Within r²SCAN+rVV10, Ag2PdCl6 [Fm-3m] is found to have a mass per unit volume of 4.48 g/cc, a formation energy with respect to competing phases of 163 meV per atom and an energy of cohesion of 2.58 eV per atom.
triclinic (PH$_2$Cl)(PCl$_3$)(POCl$_3$)·H$_2$O [No. 1] was studied in r²SCAN+D4, where its mass per unit volume equals 1.73 g/cc and its formation energy with respect to competing phases equals 79 meV per atom.
orthorhombic YbTaO$_3$ [No. 62] was studied in DFT-r2SCAN, where its mass per unit volume equals 10.94 g/cc, its energy of cohesion equals 6.74 eV per atom and its total DOS at the Fermi energy equals 0.43 per eV per atom.
Within r²SCAN+rVV10, tetragonal Tl$_2$ZnSiTe$_4$ [No. 121] is found to have a mass per unit volume of 6.95 g/cc and an energy of cohesion of 3.00 eV per atom.
monoclinic OsSBr$_7$ [No. 8] was studied in r²SCAN+rVV10, where its mass per unit volume equals 4.75 g/cc and its energy of cohesion equals 2.57 eV per atom.
Within DFT-PBE, orthorhombic SrRe$_4$Si$_2$ [No. 65] (no spin) is found to have a mass per unit volume of 11.82 g/cc, an energy of cohesion of 6.23 eV per atom and a total DOS at the Fermi energy of 0.82 per eV per atom.
cubic Cs$_2$AgUCl$_6$ [No. 225] was studied in r²SCAN+rVV10, where its mass per unit volume equals 4.31 g/cc, its formation energy with respect to competing phases equals 113 meV per atom and its energy of cohesion equals 3.89 eV per atom.
Within DFT-PBE, orthorhombic SnS [No. 71] is found to have a mass per unit volume of 4.94 g/cc, a formation energy with respect to competing phases of 200 meV per atom, an energy of cohesion of 3.37 eV per atom and a total DOS at the Fermi energy of 0.35 per eV per atom. As measured, SnS (Pnma) has a cohesive energy of 682 kJ/mol (heats of formation). As measured, SnS (orthorhombic, Pnma) has a density of 5.22 g/cm³ (298 K).
cubic LiYFeH$_6$ [No. 216] was studied in DFT-r2SCAN, where its mass per unit volume equals 3.61 g/cc, its formation energy with respect to competing phases equals -84 meV per atom and its energy of cohesion equals 3.25 eV per atom.
rhombohedral (Br$_2$)(NH$_3$)$_2$ [No. 166] was studied in r²SCAN+D4, where its mass per unit volume equals 2.57 g/cc and its formation energy with respect to competing phases equals 224 meV per atom.
monoclinic C$_6$HO$_6$N$_3$Br$_2$ [No. 5] was studied in r²SCAN+D4, where its mass per unit volume equals 2.45 g/cc and its formation energy with respect to competing phases equals 746 meV per atom.
Within r²SCAN+U, orthorhombic LaFeO$_3$ [No. 62] is found to have a mass per unit volume of 6.60 g/cc and a formation energy with respect to competing phases of -81 meV per atom. Experiment gives it a density of 6.656 g/cm³ (orthorhombic perovskite, Pbnm setting, X-ray density).
Within DFT-PBE, hexagonal TaSe$_2$ [No. 182] is found to have a mass per unit volume of 7.79 g/cc, a formation energy with respect to competing phases of 214 meV per atom, an energy of cohesion of 5.07 eV per atom and a total DOS at the Fermi energy of 0.43 per eV per atom. Experiment gives TaSe2 (2H, P63/mmc) a density of 8.66 g/cm³.
tetragonal LiCuCoF$_6$ [No. 102] was studied in r²SCAN+U, where its mass per unit volume equals 4.24 g/cc and its formation energy with respect to competing phases equals 9 meV per atom.
Within DFT-r2SCAN, cubic KRuBr$_6$ [No. 216] is found to have a mass per unit volume of 3.72 g/cc, a formation energy with respect to competing phases of 30 meV per atom and an energy of cohesion of 2.61 eV per atom.
Within DFT-r2SCAN, CuMn2Cr2O8 [C2/m] is found to have a mass per unit volume of 5.24 g/cc, a formation energy with respect to competing phases of 105 meV per atom and an energy of cohesion of 4.96 eV per atom.